First-principles data

Formula & Space group & Case & Functional & Average B–Si bond length over 4 bonds to the defect B [angstrom] \\
\hline
4H-SiC & P6$_3$mc, No. 186 & boron-for-carbon substitution paired with a chlorine-for-carbon substitution (BC–ClC), 4H, q = -2, C1 defect symmetry & RPBE at r2SCAN's lattice & 1.897 \\